With r2SCAN+rVV10, we obtain for double perovskite Sr2ScOsO6 a crystal density of 6.65 g/cc, a ΔE vs. competing phases of -104 meV/atom and a cohesive energy (E_coh) of 6.23 eV/atom.